First-principles data

SrPdSn2Ge (I4mm, no. 107) / r2SCAN meta-GGA / volume 24.2 Å³/atom